When the gas-phase reaction La(dmap)3 + H2O → La(OH)(dmap)2 + Hdmap (dmap: 1-dimethylamino-2-propoxo) is calculated with r2SCAN-D4//PBE0-D3(BJ) (remark: not checked against measurements; the saddle lies below the separated products; the reactants first form a complex; the barrier from the reactants' complex may be much higher), the ΔH^‡ at 298 K for one step, referenced to isolated reactants is -64.8 kJ/mol.

When the gas-phase reaction SiEtCl3 → SiHCl3 + C2H4 is calculated with CCSD(T)//PBE0-D3(BJ) (remark: not checked against measurements), the one-step enthalpy of the transition state relative to the reactants at 298 K is 357.0 kJ/mol.

We ran ωB97M-V//PBE0-D3(BJ) on the gas-phase reaction Zr(MeCp)2Me(OMe) → Zr(MeCp)2HMe + HCHO (remark: not checked against measurements; the saddle lies below the separated products) and found that its one-step enthalpy of the transition state relative to the reactants at 298 K is 230.7 kJ/mol, its Gibbs activation energy of the one-step reaction at 298 K and 1 bar is 235 kJ/mol, its Gibbs activation energy of the one-step reaction at 500 K and 1 bar is 238 kJ/mol and its Gibbs activation energy of the one-step reaction at 700 K and 1 bar is 242 kJ/mol.

When the gas-phase reaction CoCp(CO)2 + Si(OH)4 → Co(OSi(OH)3)(CO)2 + CpH (second reactant: a molecular model of a silanol, in a model with no Si-H; surface modeled: silica) is calculated with PBE0-D3(BJ)//ωB97X-D3(BJ) (remark: not checked against measurements; the saddle lies below the separated products), the transition-state enthalpy relative to the separated reactants at 298 K for the triplet pathway is 80.7 kJ/mol.